With r2SCAN meta-GGA, we obtain for A15 Nb₃Sn a mean density of states in a window of roughly ±0.4 eV centred on EF of 1.027 states/eV per atom.